K5As3O10 (P212121) by DFT-r2SCAN -> average Bader volume of K 19.9 Å3, average Bader volume of As 8.3 Å3, average Bader volume of O 18.1 Å3
orthorhombic Cu1 Ni1 Zn1 (Imm2) by DFT-r2SCAN -> average Bader volume of Ni 11.9 Å3, average Bader volume of Cu 11.6 Å3, average Bader volume of Zn 11.3 Å3
LiGdOS (P4/nmm) by DFT-r2SCAN -> average Bader volume of Li 3.3 Å3, average Bader volume of Gd 15.7 Å3, average Bader volume of O 12.3 Å3, average Bader volume of S 32.8 Å3
trigonal Cl6 Mg1 Rb1 Tl1 (P312) by r2SCAN+rVV10 -> average Bader volume of Rb 28.8 Å3, average Bader volume of Tl 17.6 Å3, average Bader volume of Mg 5.5 Å3, average Bader volume of Cl 33.4 Å3
monoclinic I6 La1 Pu2 (C2/m) by r2SCAN+rVV10 -> average Bader volume of La 24.6 Å3, average Bader volume of Pu 25.6 Å3, average Bader volume of I 46.1 Å3
tetragonal Fe5 Ga2 Si1 (I4/mmm) by DFT-r2SCAN -> average Bader volume of Fe 11.4 Å3, average Bader volume of Ga 13.4 Å3, average Bader volume of Si 14.0 Å3
tetragonal B2 Cu1 Ni2 (P4/mbm) by DFT-r2SCAN -> average Bader volume of Ni 9.1 Å3, average Bader volume of Cu 9.6 Å3, average Bader volume of B 7.3 Å3
tetragonal silver cadmium iodide (I-42m) by r2SCAN+rVV10 -> average Bader volume of Ag 25.3 Å3, average Bader volume of Cd 23.1 Å3, average Bader volume of I 45.7 Å3